r²SCAN run on G-type La₂Si₂O₇, N interstitial (Nᵢ) finished: change of the cell's net moment with one N atom added = 1 μB
r²SCAN run on Mg2As2O7·2H2O (P21/c), interstitial Zn finished: voltage for one added Zn atom = -0.11 V, volume that one added Zn atom takes up = 10.7 Å³, change of the cell's net moment with one Zn atom added = 0.00 μB
HSE06+D3 run on CdGa₄Sb₄S (Cm) finished: magnetic moment = 0.00 μB per atom
HSE06 with spin-orbit coupling where it matters, averaged at 300 K, over all directions run on Cu₂ZnSiTe₂S₂ (C2) finished: mean hole mass in HSE06 = 0.69 mₑ
HSE run on Li₄Ge₅O₁₂ (P1̄) finished: calculated band gap = 5.12 eV
r2SCAN+rVV10 run on ReCd11As24 (P2) finished: formation energy = -0.03 eV per atom
r²SCAN run on Pm2Se3 (Pnma) finished: density = 6.64 g/cm³, energy above competing phases = -83 meV/atom
HSE run on K₃Ca₂F₇ (I4/mmm) finished: calculated band gap = 8.19 eV
r²SCAN run on ScHfN₂ (C2/m) finished: volume = 11.4 Å³ per atom
r²SCAN run on CuBC₄N₄ (P4̄3m) (remark: without LO-TO splitting) finished: highest zone-center phonon = 2315 cm⁻¹
r2SCAN+rVV10, averaged at 300 K run on CdZr(AsO₄)₂ (I4̄m2) finished: mean hole mass = 1.20 mₑ
r²SCAN run on SrCuSeF (P4/nmm) finished: shear modulus = 29 GPa, Young's modulus = 75 GPa
the Bethe-Salpeter equation (on r2SCAN's bands) run on LaBiO₃ (R3c) finished: binding energy of the lowest singlet exciton by the Bethe-Salpeter equation = 0.528 eV, height of the first bright exciton above the lowest singlet = 0.000 meV, separation of the lowest singlet from the first that isn't dark = 0.000 meV, total oscillator strength of the first bright exciton = 1.18 per nm³, best-polarised oscillator strength of the first bright exciton = 1.8 per nm³
r²SCAN run on AuSbO₃ (C2/m) finished: formation energy = -0.97 eV per atom
r2SCAN+rVV10 run on orthorhombic MgSiN₂(210) surface finished: surface energy = 2.44 J/m²
r²SCAN run on Zr2Ta3Si4 (P21/c), (102) surface finished: work function = 4.22 eV
r²SCAN run on calcite-type InBO₃ finished: shear modulus = 77 GPa, Young's modulus = 202 GPa
RPBE run on Ag3InBi2 (Cmcm), (310) surface (remark: relaxed again to a b axis 6% longer than its try's) finished: adsorption energy of H by RPBE = 0.55 eV, adsorption energy of S by RPBE = 0.00 eV, adsorption energy of H less that of S by RPBE = 0.56 eV
r2SCAN+rVV10 run on CsI7 (Cmcm), (021) surface finished: surface energy = 0.11 J/m²
r²SCAN run on MgAg3Al (P4/mmm), (110) surface (remark: on (110), next to Ag) finished: energy of H2's fragments side by side in r2SCAN = 0.19 eV
r²SCAN run on Ta₃V₃C (Fd3̄m) finished: density = 11.79 g/cm³, energy above competing phases = 21 meV/atom, cohesive energy = 6.85 eV/atom, states at Fermi level = 0.85 per eV per atom
r2SCAN+rVV10 run on delta-SrSiO₃ finished: shear modulus = 38 GPa, Young's modulus = 97 GPa
r2SCAN+D4 run on ZrNbTe₄ (C2/m) finished: volume = 29.2 Å³ per atom
r²SCAN run on MnCoGe (Pnma), (201) surface finished: work function = 4.42 eV
r2SCAN+rVV10 run on CaCd₂Sb₂ (P3̄m1) finished: energy of the cheapest swap of two unlike atoms = 1.43 eV
r²SCAN run on Hf₂Mn₃Ir(101̄7) surface (R3̄m) finished: work function = 3.85 eV
r²SCAN run on NbGe (Pnma) finished: formation energy = -0.27 eV per atom
r2SCAN+U run on ZnSc11W12O48 (P1) finished: volume = 11.7 Å³ per atom
r²SCAN run on Li3LuBr6 (C2) finished: bulk modulus = 17 GPa
r²SCAN run on double perovskite NaLa₂RuO₆(001) surface (remark: may be polar) finished: surface energy = 1.29 J/m²
r2SCAN+rVV10 run on Zn2SnGeN4 (Pc), (110) surface (remark: may be polar) finished: surface energy = 1.94 J/m²
r2SCAN+rVV10 run on AgZn₂GaSe₄ (I4̄2m) finished: density = 5.53 g/cm³, energy above competing phases = 9 meV/atom, cohesive energy = 3.21 eV/atom